PET-OMat-S (machine-learned potential) run on TaWNb2Si4Sb4 (I4mm) finished: Hill shear modulus = 83.91 GPa, isotropic Young's modulus in the Voigt–Reuss–Hill (VRH) scheme = 207.5 GPa, C11 = 279.2 GPa, C12 = 44.18 GPa, C13 = 77.08 GPa, C33 = 226.7 GPa
PET-OMat-S (machine-learned potential) run on BaLaFeSnO6 (Pc) (remark: not the ground state) finished: Hill shear modulus = 66.95 GPa, isotropic Young's modulus in the Voigt–Reuss–Hill (VRH) scheme = 173.6 GPa, Voigt-Reuss-Hill Poisson ratio ν_VRH = 0.296, aggregate compressional wave velocity VP = 5.902 km s⁻¹, aggregate shear-wave velocity VS = 3.175 km s⁻¹, Debye temperature from elastic constants = 441.4 K
PET-OMat-S (machine-learned potential) run on InGaTa2O8 (Cm) finished: Hill shear modulus = 49.29 GPa, isotropic Young's modulus in the Voigt–Reuss–Hill (VRH) scheme = 134.2 GPa, Voigt-Reuss-Hill Poisson ratio ν_VRH = 0.361, aggregate compressional wave velocity VP = 5.791 km s⁻¹, aggregate shear-wave velocity VS = 2.702 km s⁻¹, Debye temperature from elastic constants = 377.4 K
PET-OMat-S+D3(BJ) (machine-learned potential) run on GdF3 (P63/m) finished: Hill shear modulus = 26.84 GPa, isotropic Young's modulus in the Voigt–Reuss–Hill (VRH) scheme = 70.31 GPa, C11 = 75.81 GPa, C12 = 52.17 GPa, C13 = 39.82 GPa, C33 = 155.0 GPa